When MnOS6Y4 [P63mc] is calculated with DFT (r2SCAN), the dE_g/dP is -41.4 meV/GPa, the computed volume deformation potential of the band gap a_V is 3.47 eV, the computed dE_g^dir/d ln V is 2.86 eV, the relative change in magnetic moment per unit volumetric strain, (dM/M)/(dV/V) is 0.14 and the inverse volume compressibility is 83.9 GPa.

We ran r2SCAN+rVV10 on Br2C3O3Ru [C2/m] and found that its dE_g/dP is -34.6 meV/GPa, its computed volume deformation potential of the band gap a_V is 0.45 eV, its computed dE_g^dir/d ln V is 0.53 eV and its inverse volume compressibility is 13.0 GPa.

When Ca4N4Si [P-1] is calculated with DFT (r2SCAN), the dE_g/dP is 29.3 meV/GPa, the computed volume deformation potential of the band gap a_V is -2.90 eV, the computed dE_g^dir/d ln V is -3.04 eV and the inverse volume compressibility is 99.0 GPa.

When C8H8N2Br2 [C2/m] is calculated with r2SCAN+rVV10, the dE_g/dP is -33.5 meV/GPa, the computed volume deformation potential of the band gap a_V is 0.37 eV, the computed dE_g^dir/d ln V is 0.37 eV and the inverse volume compressibility is 11.1 GPa.

We ran r2SCAN+rVV10 on Cl6Cs2ErNa [Fm-3m] (remark: 4f levels left out) and found that its dE_g/dP is -20.0 meV/GPa, its computed volume deformation potential of the band gap a_V is 0.50 eV, its computed dE_g^dir/d ln V is 0.50 eV and its inverse volume compressibility is 25.1 GPa.

We ran DFT (r2SCAN) on KO3PbRb [C2/c] and found that its dE_g/dP is 39.7 meV/GPa, its computed volume deformation potential of the band gap a_V is -1.41 eV, its computed dE_g^dir/d ln V is -1.43 eV and its inverse volume compressibility is 35.5 GPa.

We ran DFT (r2SCAN) on Al3RhS6 [R-3] and found that its dE_g/dP is 9.6 meV/GPa, its computed volume deformation potential of the band gap a_V is -0.83 eV, its computed dE_g^dir/d ln V is -0.77 eV and its inverse volume compressibility is 86.8 GPa.

When TiGe2F8 [C2/m] is calculated with r2SCAN+U+rVV10, the dE_g/dP is -98.9 meV/GPa, the computed volume deformation potential of the band gap a_V is 2.51 eV, the computed dE_g^dir/d ln V is 2.77 eV and the inverse volume compressibility is 25.4 GPa.

We ran r2SCAN+U on BaCr2FeO8 [C2/m] and found that its dE_g/dP is -22.6 meV/GPa, its computed volume deformation potential of the band gap a_V is 0.83 eV, its computed dE_g^dir/d ln V is 2.14 eV, its relative change in magnetic moment per unit volumetric strain, (dM/M)/(dV/V) is -0.13 and its inverse volume compressibility is 36.6 GPa.

We ran r2SCAN+rVV10 on C9H5BrO2 [P21] and found that its dE_g/dP is -84.5 meV/GPa, its computed volume deformation potential of the band gap a_V is 1.15 eV, its computed dE_g^dir/d ln V is 0.78 eV and its inverse volume compressibility is 13.6 GPa.

When Pr2Zr2O7 [Fd-3m] is calculated with DFT (r2SCAN) (remark: 4f levels left out), the dE_g/dP is -1.1 meV/GPa, the computed volume deformation potential of the band gap a_V is 0.19 eV, the computed dE_g^dir/d ln V is 0.63 eV and the inverse volume compressibility is 174 GPa.

When Ge3O8Sr2 [P21/c] is calculated with DFT (r2SCAN), the dE_g/dP is 47.4 meV/GPa, the computed volume deformation potential of the band gap a_V is -2.42 eV, the computed dE_g^dir/d ln V is -2.36 eV and the inverse volume compressibility is 50.9 GPa.

When GaAlV2O6 [R3] is calculated with r2SCAN+U, the dE_g/dP is -2.9 meV/GPa, the computed volume deformation potential of the band gap a_V is 0.65 eV, the computed dE_g^dir/d ln V is 0.48 eV, the relative change in magnetic moment per unit volumetric strain, (dM/M)/(dV/V) is 0.10 and the inverse volume compressibility is 228 GPa.

We ran DFT (r2SCAN) on Hf3O8Si [I-42m] and found that its dE_g/dP is 7.0 meV/GPa, its computed volume deformation potential of the band gap a_V is -1.67 eV, its computed dE_g^dir/d ln V is -3.22 eV and its inverse volume compressibility is 238 GPa.

We ran r2SCAN+rVV10 on C2H8Co3O10S2 [P21/c] and found that its dE_g/dP is -26.7 meV/GPa, its computed volume deformation potential of the band gap a_V is 1.12 eV, its computed dE_g^dir/d ln V is 1.08 eV, its relative change in magnetic moment per unit volumetric strain, (dM/M)/(dV/V) is 0.02 and its inverse volume compressibility is 41.9 GPa.

We ran DFT (r2SCAN) on Cu3VTe2S2 [Cmm2] and found that its dE_g/dP is -7.4 meV/GPa, its computed volume deformation potential of the band gap a_V is 0.30 eV, its computed dE_g^dir/d ln V is -0.12 eV and its inverse volume compressibility is 40.7 GPa.

When Pb2S4Si [P21/c] is calculated with DFT (r2SCAN), the dE_g/dP is -130 meV/GPa, the computed volume deformation potential of the band gap a_V is 2.46 eV, the computed dE_g^dir/d ln V is 2.40 eV and the inverse volume compressibility is 18.9 GPa.

When C24H20N6O2 [P-1] is calculated with r2SCAN+rVV10, the dE_g/dP is 34.9 meV/GPa, the computed volume deformation potential of the band gap a_V is -0.52 eV, the computed dE_g^dir/d ln V is -0.51 eV and the inverse volume compressibility is 14.9 GPa.

When Ba2CuWO6 [I4/mmm] is calculated with DFT (r2SCAN), the dE_g/dP is -29.9 meV/GPa, the computed volume deformation potential of the band gap a_V is 3.59 eV, the computed dE_g^dir/d ln V is 3.00 eV, the relative change in magnetic moment per unit volumetric strain, (dM/M)/(dV/V) is 0.02 and the inverse volume compressibility is 120 GPa.

When FeK2NaO3 [Cmme] is calculated with r2SCAN+U, the dE_g/dP is 58.8 meV/GPa, the computed volume deformation potential of the band gap a_V is -3.47 eV, the computed dE_g^dir/d ln V is -3.50 eV, the relative change in magnetic moment per unit volumetric strain, (dM/M)/(dV/V) is 0.07 and the inverse volume compressibility is 59.0 GPa.

We ran r2SCAN+U on tokyoite (Ba2HMnO9V2) and found that its dE_g/dP is 7.9 meV/GPa, its computed volume deformation potential of the band gap a_V is -0.61 eV, its computed dE_g^dir/d ln V is -0.53 eV, its relative change in magnetic moment per unit volumetric strain, (dM/M)/(dV/V) is 0.10 and its inverse volume compressibility is 78.1 GPa.

We ran DFT (r2SCAN) on Ag2BaS3SeSi [Cm] and found that its dE_g/dP is -12.2 meV/GPa, its computed volume deformation potential of the band gap a_V is 0.59 eV, its computed dE_g^dir/d ln V is 3.59 eV and its inverse volume compressibility is 48.1 GPa.

When C20H26O16Zn2 [P-1] is calculated with r2SCAN+rVV10, the dE_g/dP is -76.3 meV/GPa, the computed volume deformation potential of the band gap a_V is 1.66 eV, the computed dE_g^dir/d ln V is 1.44 eV and the inverse volume compressibility is 21.8 GPa.

When AcAgMgP2 [P3m1] is calculated with DFT (r2SCAN), the dE_g/dP is -30.0 meV/GPa, the computed volume deformation potential of the band gap a_V is 2.15 eV and the inverse volume compressibility is 71.8 GPa.